Computed values

Sr7Bi3O2 (space group I4/mmm), La substituting for Sr (site 3 of 3), 1 in 14 by HSE06 => electronic DOS in a window of about ±0.4 eV centered on the Fermi energy 0.409 states/eV per atom
ReO3-type TiF<sub>3</sub>, cobalt substituting for titanium, 1 in 8 by r²SCAN+rVV10 (remark: doubtful: the run may have ended in a false, metastable or unconverged electronic or spin state) => electronic DOS in a window of about ±0.4 eV centered on the Fermi energy 0.473 states/eV per atom, spin polarization near E<sub>F</sub> 45.29 %, net μ<sub>spin</sub> per cell 8.369 Bohr magnetons, largest atomic spin magnetic moment 2.535 Bohr magnetons
trigonal PdAu<sub>3</sub>Ag<sub>5</sub>Sn<sub>3</sub> (space group #156), neutral silver monovacancy (site 3 of 5), 48-atom cell by WC => electronic DOS in a window of about ±0.4 eV centered on the Fermi energy 0.345 states/eV per atom
triclinic Ag<sub>4</sub>Al<sub>5</sub> (space group #2), palladium substituting for silver (site 1 of 2), 1 in 16 by r2SCAN => electronic DOS in a window of about ±0.4 eV centered on the Fermi energy 0.307 states/eV per atom
tetragonal Nb<sub>5</sub>Se<sub>4</sub> (space group #87) by MS0 => electronic DOS in a window of about ±0.4 eV centered on the Fermi energy 0.512 states/eV per atom
HfWZn4 (space group F-43m), neutral W-on-Hf antisite, 24-atom cell by PBEsol => electronic DOS in a window of about ±0.4 eV centered on the Fermi energy 0.445 states/eV per atom
MoSi2-type Au<sub>2</sub>Al, silver substituting for aluminum, 1 in 9 by LDA => electronic DOS in a window of about ±0.4 eV centered on the Fermi energy 0.254 states/eV per atom
rhombohedral La<sub>6</sub>Ir<sub>2</sub>PtNi (space group #146) by PBEsol => electronic DOS in a window of about ±0.4 eV centered on the Fermi energy 0.749 states/eV per atom
Pd3Sb2S2 (space group I213) by MN12-SX => electronic DOS in a window of about ±0.4 eV centered on the Fermi energy 0.198 states/eV per atom
monoclinic NiPS (space group #14) by TM => electronic DOS in a window of about ±0.4 eV centered on the Fermi energy 0.578 states/eV per atom
monoclinic Au<sub>7</sub>AgIn<sub>2</sub>Sb<sub>2</sub> (space group #12), phosphorus substituting for antimony, 1 in 4 by r2SCAN => electronic DOS in a window of about ±0.4 eV centered on the Fermi energy 0.379 states/eV per atom
orthorhombic Rh<sub>4</sub>CuAl<sub>3</sub> (space group #47), lithium substituting for copper, 1 in 4 by HSE06 => electronic DOS in a window of about ±0.4 eV centered on the Fermi energy 0.267 states/eV per atom
hexagonal Ta<sub>2</sub>Ni<sub>3</sub>Zn (space group #194), tungsten substituting for tantalum, 1 in 12 by PBEsol => electronic DOS in a window of about ±0.4 eV centered on the Fermi energy 1.059 states/eV per atom
tetragonal LaZr<sub>8</sub> (space group #139), neutral zirconium monovacancy (next to 1 La and 11 Zr), 27-atom cell by r2SCAN => electronic DOS in a window of about ±0.4 eV centered on the Fermi energy 1.256 states/eV per atom
rhombohedral Zr<sub>3</sub>TaSe<sub>8</sub> (space group #166) by r²SCAN+D3(BJ) => electronic DOS in a window of about ±0.4 eV centered on the Fermi energy 0.306 states/eV per atom
tetragonal NbWGeSi<sub>3</sub> (space group #99), neutral silicon-on-niobium antisite defect, 24-atom cell by HISS => electronic DOS in a window of about ±0.4 eV centered on the Fermi energy 0.221 states/eV per atom